DFT results

We ran r2SCAN+rVV10 with HSE06 band edges on the Tm(10-10)/Sr3Ti2O7(001) interface (remark: this method failed a lab check: a barrier's change between two metals on one substrate; 4f levels left out) and found that its barrier height ΦBn is 0.0288 eV and its barrier height ΦBp is 3.42 eV.
We ran r2SCAN+rVV10 with HSE06 band edges on the MgB2(0001)/Cu2HgSiTe4(103) interface (remark: this method failed a lab check: a barrier's change between two metals on one substrate) and found that its barrier height ΦBn is 0.114 eV and its barrier height ΦBp is 0.579 eV.